{"compound": "Ba₈In₂Si", "space_group": "C2/m, no. 12", "method": "DFT-r2SCAN", "G-modulus [GPa]": 9.5, "Young's modulus (Y) [GPa]": 23.8, "transverse contraction ratio": 0.25, "crystallographic density Dx [g/cm³]": 4.54, "B [GPa]": 15.1, "universal anisotropy factor AU": 0.68}